Computed values

fcc magnesium, substitutional Au, 1 in every 27 substituted | PBEsol+D3(BJ) | density of states within about 0.4 eV of the Fermi energy: 0.466 states/eV per atom
C14 Os2Y, Gd incorporated on the Y sublattice, 1 in every 12 substituted | DFT (PBEsol) | density of states within about 0.4 eV of the Fermi energy: 0.934 states/eV per atom | degree of spin polarisation around E_F: 0.02 % | total magnetic moment per cell: 6.848 μB | maximum local spin moment: 6.785 μB